First-principles data

Y3Ga5O12 (Ia-3d) by DFT-PBE -> formation energy per atom -2.5 eV atom⁻¹